Calculated properties

CuZnHgBSe4 (I-4) by PET-OMAD-S (machine-learned potential) -> G_VRH 28.74 GPa, E_Hill 76.00 GPa, single-crystal elastic constant C11 100.8 GPa, single-crystal elastic constant C12 62.26 GPa, single-crystal elastic constant C13 58.23 GPa, single-crystal elastic constant C33 86.16 GPa
CrFe2Ni5 (I4/mmm), (001) in-plane biaxial strain of -3%, no out-of-plane cell relaxation by optB86b-vdW (remark: doubtful) -> near-Fermi-level density of states (DOS, window half-width ≈ 0.2 eV) 0.968 states/eV per atom, spin polarization near the Fermi level -60.21 %, largest on-site spin moment 2.301 μ_B